{"compound": "orthorhombic Sc₂AlB₂", "space_group": "Cmmm", "method": "DFT (r2SCAN)", "formation energy [eV/atom]": -0.7}